Calculated properties

Q: What does DFT-r2SCAN give for the (100) surface of TiZn2Al in P4/mmm?
A: The γ_surf is 2.00 J/m2.

Task: estimate the DFT-r2SCAN result for the (2 0 1) face of YPdSn in Pnma.
Answer: γ_surf 1.23 J/m2

Q: What does r2SCAN+rVV10 give for the (001) surface of ZrGe in Pnma?
A: The γ_surf is 1.65 J/m2.

Task: estimate the DFT-r2SCAN result for the (10-12) face of Ta6Ga5 in P63/mmc.
Answer: γ_surf 2.28 J/m2

Task: estimate the r2SCAN+rVV10 result for the (01-13) face of anti-CdI2-type tantalum hemicarbide.
Answer: γ_surf 3.60 J/m2

Q: What does r2SCAN+rVV10 give for the (100) surface of Mg3Ni2Al9 in Immm (no spin)?
A: The γ_surf is 1.11 J/m2.

Task: estimate the DFT-r2SCAN result for the (111) surface of Y2CdIn in Fm-3m.
Answer: γ_surf 1.12 J/m2

Q: What does DFT-r2SCAN give for the (0 0 1) face of Mg4ZnSe5 in P21?
A: The γ_surf is 0.47 J/m2.

Q: What does r2SCAN+rVV10 give for the (0001) face of CsNdS2 in P63/mmc?
A: The γ_surf is 0.53 J/m2.

Task: estimate the DFT-r2SCAN result for the (3-1-21) surface of Ta8Rh in R-3.
Answer: γ_surf 2.83 J/m2

Q: What does DFT-r2SCAN give for the (3 0 1) face of MnAu4 in I4/m?
A: The γ_surf is 1.13 J/m2.

Task: estimate the DFT-r2SCAN result for the (1 0 0) face of SiTeS in P21/c.
Answer: γ_surf 0.03 J/m2